Computed values

harmonic transition-state theory on rev-vdW-DF2 predicts that Zn(C₂H₅)₂Cl* dissociation into Zn(C₂H₅)Cl* and C₂H₅* on Ru(0001) (remark: this method missed its lab check on barriers; a reactant or product has no intact minimum; further bonds break past the saddle) has a log₁₀ of the forward rate constant kf (s⁻¹) at 200 °C of 12.2, a log₁₀ of the forward rate constant kf (s⁻¹) at 300 °C of 12.4 and a log₁₀ of the forward rate constant kf (s⁻¹) at 400 °C of 12.5.